DFT results

Crystal	Case	Theory	Remark	Net s spin on the atom (in its PAW sphere) [electrons]	Net p spin on the atom (in its PAW sphere) [electrons]
a-InGaZnO4	O atom (neighbours Zn at 1.90 Å (which has 4 O), Zn at 1.94 Å (4 O), Zn at 1.98 Å (4 O), In at 2.12 Å (4 O); 2.99 Å from the defect) at an O vacancy (charge +1; the missing O was bonded to 3 In; nearest metals In at 1.9 Å, In at 2.0 Å, In at 2.2 Å, Zn at 3.1 Å and In at 3.2 Å)	DFT (r2SCAN)	a learned potential made the glass; it may ionize in a larger cell; this form is never the stable one in HSE06	0.008	0.066